Task: estimate the HSE12s result for Pt2Ag3 (10-11) in R-3m, rhombohedral (9.6 Å slab) (remark: doubtful: it includes the strain energy of another functional's geometry).
Answer: surface energy γ 1.3 J/m2

Q: What does vdW-DF-C09 give for a neutral vacancy on the Zn sublattice (V_{Zn}) in Ca3ZnO4 in Cmmm, orthorhombic (32-site supercell)?
A: The net spin magnetization integrated over the cell is 1.923 μ_B and the maximum site-projected spin moment is 0.285 μ_B.

Task: estimate the LDA result for gamma-SrRh2As2 (101) (19.1 Å slab).
Answer: work function 4.5 eV

Task: estimate the PBEsol result for Ir substituting for Pd in Co3Pd in P4/mmm (1 in 8).
Answer: substitution energy E_sub 0.2 eV